| compound | space group | functional | remark | net moment [μB/atom] |
|---|---|---|---|---|
| PdHg₂ | P4/mmm, no. 123 | r²SCAN+rVV10 | - | 0.00 |
| Mg₂Co | Fm3̄m, no. 225 | r2SCAN | - | 0.00 |
| Au2SnMoS6 | P21/m | r²SCAN+rVV10 | - | 0.00 |
| Mo₃ReO₁₂ | P1, no. 1 | r²SCAN+U | - | 0.00 |
| InZr2TiN5 | Cmcm | r2SCAN | - | 0.00 |
| NaRhF4 | Pnna | r2SCAN | - | 0.00 |
| ScCr₂W₂O₃F₉ | R32, no. 155 | r²SCAN+U | - | 0.00 |
| Re₂TcO₆ | P3̄1m, no. 162 | r²SCAN+U | - | 0.00 |
| Mn2FeIr | P4/mmm | r2SCAN | the magnetic order is undecided | 0.65 |
| Li5Mn7O16 | P2/m | r²SCAN+U | the magnetic order is undecided | 0.50 |
| YScTe₃ | R3̄, no. 148 | r²SCAN+rVV10 | - | 0.00 |
| KFe₄N₄ | Cmmm, no. 65 | r2SCAN | - | 0.00 |
| RbEuS₂ | R3̄m, no. 166 | r2SCAN | the magnetic order is undecided | 1.50 |
| Mn₃Sc₄In₆Al₁₁O₃₆ | P321, no. 150 | r2SCAN | the magnetic order is undecided | 0.07 |
| CoNb₈N₉ | P6̄m2, no. 187 | PBEsol | - | 0.00 |
| Ga₇Ge₂ | Pmna, no. 53 | r2SCAN | - | 0.00 |
| AlMo₃N₅ | P2₁, no. 4 | r2SCAN | the magnetic order is undecided | 0.00 |
| WMoS₄ | Pmm2, no. 25 | r²SCAN+rVV10 | - | 0.00 |
| CoRh₃O₆ | R3, no. 146 | r²SCAN+U | - | 0.20 |
| Ti₂RuO₆ | Cmmm, no. 65 | r2SCAN | - | 0.00 |
| Hf₃VPd₄Sn₄ | P4̄3m, no. 215 | r2SCAN | - | 0.09 |
| TeSe₂ | C2, no. 5 | r²SCAN+D4 | - | 0.00 |
| Li₂BeO₂ | P4₂/nmc, no. 137 | r2SCAN | - | 0.00 |
| AgMo2O2(PO4)(P2O7) | P21/c | r²SCAN+U | - | 0.00 |